First-principles data

Task: estimate the HSE06 on r2SCAN geometries result for an In atom (neighbours O at 2.10, 2.19, 2.22, 2.27 and 2.28 Å; H at 1.89 Å; nearest metal In at 3.24 Å; 1.89 Å from the defect) at an O vacancy holding two H (charge 0; as two H on metals; the missing O was bonded to 2 In and 2 Zn; nearest metals In at 2.2 Å, In at 2.2 Å, Zn at 2.6 Å, Zn at 3.1 Å and In at 3.7 Å) in amorphous In-Ga-Zn oxide (In:Ga:Zn = 2:1:2) (remark: such values missed their lab check, which had only other elements; a learned potential made the glass; the sign means little, as η is near 1).
Answer: quadrupole coupling C_Q of ¹¹⁵In -122 MHz and field-gradient asymmetry η 0.90

Task: estimate the HSE06+rVV10 on r2SCAN+rVV10 geometries result for one calcium atom on free-standing monolayer 1H-MoS2 with one molybdenum vacancy (remark: not checked against measurements; a trap on the path costs more to leave; assumes that the spin changes freely; leaving the opening costs more).
Answer: barrier to pass through the sheet from where it lands 0.29 eV